PBEsol predicts that TiS (P6₃/mmc, No. 194) (-0.8% [0001] uniaxial strain) has a density of electronic states g(E) within roughly 0.2 eV on either side of the Fermi level of 0.582 states/eV per atom, a strain energy of 0.929 meV/atom and a uniaxial stress σ (positive in tension) of -2.029 GPa. revPBE gives Hf4TiC5 (R-3m) a density of electronic states g(E) within roughly 0.2 eV on either side of the Fermi level of 0.146 states/eV per atom. PBE gives CoAgCu2 (Cmmm) a density of electronic states g(E) within roughly 0.2 eV on either side of the Fermi level of 0.851 states/eV per atom, a Fermi-surface average of v_F of 2.982 10⁵ m/s, a spin polarisation in the vicinity of the Fermi level of -66.81 %, a max. atomic spin moment m_s of 1.574 μB, a Drude plasma energy ħω_p averaged over directions of 5.843 eV and a direction-averaged resistivity scaling figure of merit (ρ_0λ) of 8.737 10⁻¹⁶ Ω m². r²SCAN gives face-centered cubic Ti (-0.8% [110] uniaxial strain) a density of electronic states g(E) within roughly 0.2 eV on either side of the Fermi level of 1.510 states/eV per atom and a Fermi-surface average of v_F of 3.672 10⁵ m/s. LDA gives a 2D sheet of VS₂ a density of electronic states g(E) within roughly 0.2 eV on either side of the Fermi level of 0.803 states/eV per atom and a max. atomic spin moment m_s of 0.000 μB. PBE gives AuSiAs (F-43m, No. 216) a density of electronic states g(E) within roughly 0.2 eV on either side of the Fermi level of 0.325 states/eV per atom. r²SCAN gives ordered Zr₀.₅Ti₀.₅N (R-3m, No. 166) a density of electronic states g(E) within roughly 0.2 eV on either side of the Fermi level of 0.398 states/eV per atom. PBEsol gives Nb2SiAs (P63/mmc) a density of electronic states g(E) within roughly 0.2 eV on either side of the Fermi level of 0.419 states/eV per atom.